Simulation summary

* (101)-oriented alpha-cristobalite SiO2 with 4.9 Q3 Si-OH surface sites per nm², band of the O-H stretch of weakly hydrogen-bonded OH bonded to Si (the higher in wavenumber of 2 such; 2 modes per cell) at the reacting site before the step O-SiMe3* + WF6 → O-WF5* + SiMe3F (earlier: SiMe3(NMe2) binds at O-H and loses NMe2 as HNMe2), 1.6 nm² cell: GGA-PBEsol (remark: not checked against measurements) absolute IR intensity A per cell (E-field perpendicular to the surface) 0.4 km/mol